At the B3LYP-D4/C-PCM level, the intermediate in the aqueous cleavage of the Ge-O bond of Ge(OH)3-OSiH3 (a cluster model of SiGe's oxide) by F⁻ (1 further explicit water, etchant at 1 mol/L, associative path; at this point: adduct) shows a Ge–O distance to the leaving group of 1.881 angstrom, a Ge–F bond distance (new bond) of 1.883 angstrom and an angle between the newly bound group and the leaving group at the reaction center of 179 °. At the B3LYP-D4/C-PCM level, the fifth intermediate in the aqueous cleavage of the Ge-O bond of GeF3-OSi(OH)3 (a cluster model of a silicate of Ge) by OH⁻ (3 further explicit waters, etchant at 1 mol/L, associative path; at this point: adduct) shows a Ge–O distance to the leaving group of 2.136 angstrom. At the B3LYP-D4/C-PCM level, the fourth transition state in the aqueous cleavage of the Ge-O bond of Ge(GeH3)(OH)2-OGeH3 (a cluster model of germanium's native oxide) by HF (3 further explicit waters, etchant at 1 mol/L, associative path; at this point: Ge-O breaks) shows a Ge–O distance to the leaving group of 2.634 angstrom and an imaginary frequency (absolute value) of 128 cm^-1. According to B3LYP-D4/C-PCM, the third intermediate in the aqueous cleavage of the Ge-O bond of GeF3-OSiH3 (a cluster model of SiGe's oxide) by acid hydrolysis with H3O⁺ (3 further explicit waters, etchant at 1 mol/L, associative path; at this point: adduct) has a Ge–O distance to the leaving group of 1.941 angstrom.